Task: estimate the harmonic transition-state theory on optB88-vdW//rev-vdW-DF2 result for the Pt(111) surface reaction step Al(CH3)3(s) + PtF6(s) → Al(CH3)3F(s) + PtF5(s), with (s) denoting an adsorbed surface species (remark: the same calculation in rev-vdW-DF2 missed its lab check on barriers; a bond is so stretched that an adsorbate may be little more than its pieces; only an estimate, as no saddle converged).
Answer: log₁₀(k1/s⁻¹), forward step, per site with θ = 1 for each adsorbed reactant, T = 200 °C 13.0, log₁₀(k1/s⁻¹), forward step, per site with θ = 1 for each adsorbed reactant, T = 300 °C 13.1, log₁₀(k1/s⁻¹), forward step, per site with θ = 1 for each adsorbed reactant, T = 400 °C 13.1 and log10 of the reverse rate constant in s⁻¹ at 300 °C, per site at unit coverages -3.7

Q: What does harmonic transition-state theory on rev-vdW-DF2 give for the reaction Rh(cod)(Cp)* + O* → Rh(cod)* + cyclo[CH(O)CHCHCHCH]* on Rh(111) precovered with 7.6 O per nm² (1.57 nm² cell, cod: 1,5-cyclooctadiene) (remark: this method missed its lab check on clean surfaces' barriers; the layer rearranges into a higher form than its reference, and a lower one may exist; the layer has a lower arrangement that the search missed; the barrier may be too high, as the path starts above the reactants' lowest state; the search may have missed a lower arrangement of the layer; the barrier may be too low, as DFT didn't follow the whole path; the path may rise further; only an estimate, as no saddle converged; may be too fast, as any rise to the separated fragments isn't counted)?
A: The log₁₀(k1/s⁻¹), forward step, per site with θ = 1 for each adsorbed reactant, T = 200 °C is -7.6, the log₁₀(k1/s⁻¹), forward step, per site with θ = 1 for each adsorbed reactant, T = 300 °C is -4.2 and the log₁₀(k1/s⁻¹), forward step, per site with θ = 1 for each adsorbed reactant, T = 400 °C is -1.8.

Task: estimate the harmonic transition-state theory on r²SCAN+rVV10//rev-vdW-DF2 result for the step RuCl4* + B* → RuCl3* + BCl* on Ru(0001) with a preadsorbed B coverage of 23.6 nm⁻² (simulation cell of 1.02 nm² in the surface plane) (remark: the same calculation in rev-vdW-DF2 missed its lab check on clean surfaces' barriers; the surface itself rearranges; a bond is so stretched that an adsorbate may be little more than its pieces; an adsorbed state may be short-lived; the layer has a lower arrangement that the search missed; the barrier may be far too high, as the path may not begin at the reactant's lowest pose; the search may have missed a lower arrangement of the layer; the barrier may be far too high, as the top wasn't joined to the reactant; the barrier may be too low, as DFT didn't follow the whole path; no saddle, as the path falls straight to the products; may be too fast, as any rise to the separated fragments isn't counted).
Answer: log₁₀(k1/s⁻¹), forward step, per site with θ = 1 for each adsorbed reactant, T = 200 °C 4.5, log₁₀(k1/s⁻¹), forward step, per site with θ = 1 for each adsorbed reactant, T = 300 °C 6.0 and log₁₀(k1/s⁻¹), forward step, per site with θ = 1 for each adsorbed reactant, T = 400 °C 7.1

Task: estimate the harmonic transition-state theory on r²SCAN+rVV10//rev-vdW-DF2 result for H2O2* → OOH* + H* on acac-precovered Ir(111) (3.1 acac/nm²) (1.61 nm² cell, acac: acetylacetonate) (remark: the same calculation in rev-vdW-DF2 missed its lab check on clean surfaces' barriers; the layer has a lower arrangement that the search missed; the search may have missed a lower arrangement of the layer).
Answer: log10 kf(200 °C) in s⁻¹ 8.6, log10 kf(300 °C) in s⁻¹ 9.1 and log10 kf(400 °C) in s⁻¹ 9.4

Task: estimate the harmonic transition-state theory on RPBE//rev-vdW-DF2 result for the reaction Si2Cl6* → 2 SiCl3* on Si-terminated IrSi(011) (axes b < a < c) precovered with 19.1 Ir per nm² (simulation cell of 1.57 nm² in the surface plane) (remark: the surface itself rearranges; DFT didn't follow the whole path; the saddle is mainly another motion than the bond's breaking; may be too fast, as any rise to the separated fragments isn't counted; the reactant is unbound in this method, so this means little).
Answer: log10 kf(200 °C) in s⁻¹ 2.3, log10 kf(300 °C) in s⁻¹ 4.1 and log10 kf(400 °C) in s⁻¹ 5.3

Task: estimate the harmonic transition-state theory on RPBE//rev-vdW-DF2 result for the reaction MoCp(CO)2(NO)* → Mo(CO)2(NO)* + (Cp)* on Mo(321) precovered with 10.8 H per nm² (simulation cell of 1.67 nm² in the surface plane) (remark: an adsorbed state may be short-lived; the barrier may be far too high, as the path may not begin at the reactant's lowest pose; only an estimate, as no saddle converged; may be too fast, as any rise to the separated fragments isn't counted).
Answer: log10 kf(200 °C) in s⁻¹ -13.6, log10 kf(300 °C) in s⁻¹ -8.8 and log10 kf(400 °C) in s⁻¹ -5.5

Q: What does harmonic transition-state theory on rev-vdW-DF2 give for the reaction Al(hfac)I2* → AlI2* + hfac* on Al/Cu-terminated θ-CuAl2(101) (hfac: hexafluoroacetylacetonate) (remark: this method missed its lab check on barriers; DFT didn't follow the whole path)?
A: The log10 kf(200 °C) in s⁻¹ is 6.8, the log10 kf(300 °C) in s⁻¹ is 7.9, the log10 kf(400 °C) in s⁻¹ is 8.7 and the log10 of the probability of reaction per surface impingement from the gas at 300 °C is 0.0.

Task: estimate the harmonic transition-state theory on r²SCAN+rVV10//rev-vdW-DF2 result for the conversion of adsorbed Hf(NH)Cl2 to adsorbed Hf(HCl)NCl on the Hf/N-terminated HfN(100) surface (remark: the same calculation in rev-vdW-DF2 missed its lab check on barriers).
Answer: log10 kf(200 °C) in s⁻¹ -21.3, log10 kf(300 °C) in s⁻¹ -15.2, log10 kf(400 °C) in s⁻¹ -10.9 and log10 of the reverse rate constant in s⁻¹ at 300 °C 10.6

Q: What does harmonic transition-state theory on rev-vdW-DF2 give for surface Ni(CO)4 splitting into Ni(CO)3 and CO, all adsorbed, on Ni/Si-terminated NiSi(111) precovered with 4.3 I per nm² (simulation cell of 1.16 nm² in the surface plane) (remark: this method missed its lab check on clean surfaces' barriers; may be too fast, as any rise to the separated fragments isn't counted)?
A: The log10 kf(200 °C) in s⁻¹ is 4.2, the log10 kf(300 °C) in s⁻¹ is 5.1, the log10 kf(400 °C) in s⁻¹ is 5.6 and the log10 of the reactive sticking coefficient at 300 °C, neglecting site blocking by the layer is -8.2.

Q: What does harmonic transition-state theory on rev-vdW-DF2 give for dissociation of adsorbed CH2C(C)CH into adsorbed CH2CC and CH on the Al-terminated (110) surface of D0₂₃ ZrAl3 (remark: this method missed its lab check on barriers)?
A: The log10 kf(200 °C) in s⁻¹ is -2.4, the log10 kf(300 °C) in s⁻¹ is 0.5, the log10 kf(400 °C) in s⁻¹ is 2.6 and the log10 of the reverse rate constant in s⁻¹ at 300 °C, per site at unit coverages is 3.3.

Q: What does harmonic transition-state theory on RPBE//rev-vdW-DF2 give for the bond scission step MoNBr3* → MoBr3* + N* on the Mo/N-terminated (001) facet of β-Mo2N (remark: the barrier may be far too high, as the path may not begin at the reactant's lowest pose; a reactant or product has no intact minimum; further bonds break past the saddle)?
A: The log10 kf(200 °C) in s⁻¹ is -4.2, the log10 kf(300 °C) in s⁻¹ is -1.2 and the log10 kf(400 °C) in s⁻¹ is 0.9.

Q: What does harmonic transition-state theory on RPBE//rev-vdW-DF2 give for the reaction Si2H6* → SiH3SiH2* + H* on Si-terminated tetragonal MoSi2(112) precovered with 3.6 (Cp) per nm² (1.65 nm² cell) (remark: the layer rearranges into a higher form than its reference, and a lower one may exist; the search may have missed a lower arrangement of the layer; the reactant is unbound in this method, so this means little)?
A: The log10 kf(200 °C) in s⁻¹ is -4.7, the log10 kf(300 °C) in s⁻¹ is -1.9 and the log10 kf(400 °C) in s⁻¹ is 0.0.

Task: estimate the harmonic transition-state theory on rev-vdW-DF2 result for Al(C2H5)2F* → Al(C2H5)2* + F* on the Al-terminated Ni2Al3(10-11) surface (remark: this method missed its lab check on barriers).
Answer: log10 kf(200 °C) in s⁻¹ 6.6, log10 kf(300 °C) in s⁻¹ 7.6, log10 kf(400 °C) in s⁻¹ 8.4, log10 of the reverse rate constant in s⁻¹ at 300 °C, per site at unit coverages 8.5 and log10 of the probability of reaction per surface impingement from the gas at 300 °C 0.0

Task: estimate the harmonic transition-state theory on r²SCAN+rVV10//rev-vdW-DF2 result for the reaction MoF6* + SiH3* → MoF5* + SiH3F* on the Si-terminated Mo5Si3(110) surface (remark: the same calculation in rev-vdW-DF2 missed its lab check on barriers; a lower path, on which other bonds change too, may exist; further bonds break past the saddle).
Answer: log₁₀(k1/s⁻¹), forward step, per site with θ = 1 for each adsorbed reactant, T = 200 °C -4.2, log₁₀(k1/s⁻¹), forward step, per site with θ = 1 for each adsorbed reactant, T = 300 °C -1.2, log₁₀(k1/s⁻¹), forward step, per site with θ = 1 for each adsorbed reactant, T = 400 °C 1.0 and log10 of the reverse rate constant in s⁻¹ at 300 °C, per site at unit coverages -9.3

Task: estimate the harmonic transition-state theory on RPBE//rev-vdW-DF2 result for the reaction Ru(acac)2(CO)2* → Ru(acac)2(CO)* + CO* on Al-terminated RuAl(100) precovered with 1.9 CH3CH(CH2)CH3 per nm² (1.61 nm² cell, acac: acetylacetonate) (remark: may be too fast, as any rise to the separated fragments isn't counted).
Answer: log10 kf(200 °C) in s⁻¹ -3.3, log10 kf(300 °C) in s⁻¹ -0.7, log10 kf(400 °C) in s⁻¹ 1.1 and log10 of the reactive sticking coefficient at 300 °C, neglecting site blocking by the layer -14.0

Q: What does harmonic transition-state theory on rev-vdW-DF2 give for AlH(CH3)* → Al(CH3)* + H* on the Al-terminated NiAl(100) surface (remark: this method missed its lab check on barriers)?
A: The log10 kf(200 °C) in s⁻¹ is 9.7, the log10 kf(300 °C) in s⁻¹ is 10.3, the log10 kf(400 °C) in s⁻¹ is 10.8 and the log10 of the reverse rate constant in s⁻¹ at 300 °C, per site at unit coverages is 7.6.

Task: estimate the harmonic transition-state theory on rev-vdW-DF2 result for the reaction RhCl(CO)2* → RhCl(CO)* + CO* on Si-terminated MnP-type RhSi(011) (axes b < a < c) precovered with 20.2 Rh per nm² (1.58 nm² cell) (remark: this method missed its lab check on clean surfaces' barriers; the surface itself rearranges; an adsorbed state may be short-lived; it may split as it lands; may be too fast, as any rise to the separated fragments isn't counted).
Answer: log10 kf(200 °C) in s⁻¹ 11.0, log10 kf(300 °C) in s⁻¹ 11.3 and log10 kf(400 °C) in s⁻¹ 11.6

Task: estimate the harmonic transition-state theory on rev-vdW-DF2 result for CH3F* → CH3* + F* on Al/Cu-terminated η2-CuAl(001) (axes b < c < a) (remark: this method missed its lab check on barriers).
Answer: log10 kf(200 °C) in s⁻¹ 9.9, log10 kf(300 °C) in s⁻¹ 10.5, log10 kf(400 °C) in s⁻¹ 10.9, log10 of the reverse rate constant in s⁻¹ at 300 °C, per site at unit coverages -13.4 and log10 of the probability of reaction per surface impingement from the gas at 300 °C -1.6

Task: estimate the harmonic transition-state theory on RPBE//rev-vdW-DF2 result for the elementary step Si3H8* → SiH3SiHSiH3* + H* on the Si termination of tetragonal WSi2(112) at 8.0 nm⁻² Cl precoverage (simulation cell of 1.24 nm² in the surface plane) (remark: the surface itself rearranges; the layer rearranges into a lower form than its reference; the layer has a lower arrangement that the search missed; counts from the reactant's rearranged layer; the top may be too high, as its layer is in a higher form than the reactant's; may include a further rebuilding of the surface; the reactant is unbound in this method, so this means little).
Answer: log10 kf(200 °C) in s⁻¹ -13.0, log10 kf(300 °C) in s⁻¹ -8.8 and log10 kf(400 °C) in s⁻¹ -5.8